formula & symmetry & case & method & result & measured \\
\hline
Al3 As1 P1 Sb1 & P3m1, No. 156 & same cell size and shape as Ga₃PAsSb & GGA-PBEsol & shear modulus (Hill average) 36.41 GPa; Young's modulus (Hill average) 93.47 GPa; elastic constant C11 127.0 GPa; elastic constant C12 46.57 GPa; elastic constant C13 40.53 GPa & - \\
Pt6GeSb & I4mm & - & PET-OMAD-S (machine-learned potential) & shear modulus (Hill average) 34.92 GPa; Young's modulus (Hill average) 98.82 GPa; elastic constant C11 238.9 GPa; elastic constant C12 222.0 GPa; elastic constant C13 158.0 GPa; elastic constant C33 216.5 GPa & - \\
cubic perovskite lead titanate & - & initial space group: Pm-3m & vdW-DF-C09 & shear modulus (Hill average) 104.6 GPa; Young's modulus (Hill average) 266.1 GPa; Poisson's ratio (Hill average) 0.272; longitudinal speed of sound in a polycrystal 6.360 km/s; transverse speed of sound in a polycrystal 3.561 km/s & PbTiO3 (P4mm): Young's modulus 81 GPa (298 K); PbTiO3 (phase not stated): Poisson's ratio 0.2 (approximate, ceramic with PbTiO3 main phase) \\
ordered ZnSe₀.₅Te₀.₅ & Pmn2₁, No. 31 & - & Stillinger-Weber (force field) & shear modulus (Hill average) 32.16 GPa; Young's modulus (Hill average) 84.62 GPa; Poisson's ratio (Hill average) 0.316; longitudinal speed of sound in a polycrystal 4.669 km/s; transverse speed of sound in a polycrystal 2.424 km/s; elastic Debye temperature 274.1 K & - \\
Ba1 Hf2 O6 Pb1 & Pmm2, No. 25 & - & MACE-MPA-0 (machine-learned potential) & shear modulus (Hill average) 79.15 GPa; Young's modulus (Hill average) 202.5 GPa; Poisson's ratio (Hill average) 0.279; longitudinal speed of sound in a polycrystal 5.367 km/s; transverse speed of sound in a polycrystal 2.970 km/s; elastic Debye temperature 401.6 K & - \\
ordered MoS₁.₇₅Se₀.₂₅ & Cm, No. 8 & - & PET-OMAD-S+D3(BJ) (machine-learned potential) & shear modulus (Hill average) 49.52 GPa; Young's modulus (Hill average) 122.7 GPa; Poisson's ratio (Hill average) 0.239 & - \\
ordered Mg₂Si₀.₅Ge₀.₅ & P4/mmm, No. 123 & - & GGA-PBEsol & shear modulus (Hill average) 43.70 GPa; Young's modulus (Hill average) 103.6 GPa; elastic constant C11 110.8 GPa; elastic constant C12 29.16 GPa; elastic constant C13 24.78 GPa; elastic constant C33 115.4 GPa & - \\
RbAu & Pm-3m & on the lattice of CsAu & r2SCAN+rVV10 & shear modulus (Hill average) 7.38 GPa; Young's modulus (Hill average) 17.63 GPa; elastic constant C11 19.56 GPa; elastic constant C12 4.67 GPa; elastic constant C44 7.33 GPa & - \\